First-principles data

Crystal & Symmetry & Case & Method & Remark & Result \\
\hline
cubic Ti$_2$C & Fd-3m & -0.5% isotropic strain within the (001) plane & DFT-PBEsol & - & theoretical bandgap 0.00 eV \\
ZnCd3Te4 & P-43m & - & DFT-PBEsol & - & isotropic shear modulus μ (Hill approximation) 16.19 GPa; polycrystalline Young's modulus (Hill) 43.23 GPa; c$_{11}$ 56.91 GPa; c$_{12}$ 37.06 GPa; c$_{44}$ 22.48 GPa \\
tetragonal Ag$_4$GeSe$_2$S$_2$ & P-42$_1$m & - & DFT (LDA) & doubtful & mean density of states in a window of roughly ±0.4 eV centred on E$_F$ 0.079 states/eV per atom \\
hexagonal NbHfN$_2$ & P-6m2 & - & DFT-PBEsol & - & heat of formation -1.57 eV atom⁻¹ \\